First-principles data

At the PBEsol on HSE06 geometries level, the F_i-Mn_Ga associate in wurtzite gallium mononitride in P63mc, no. 186 (charge +1, spin 1, about Cs symmetry, nucleus: Mn with 1 F at 1.85 Å and 4 N at 1.87 to 1.91 Å, part of the defect and with the most spin) (remark: transition-metal guests' couplings missed their lab check; may be spin-contaminated; the orbital term is left out, and may be large) shows an isotropic ⁵⁵Mn HFC a_iso of -96.6 MHz and a uniaxial hyperfine parameter b of manganese-55 (defined by A∥ = a + 2b) of 13.3 MHz.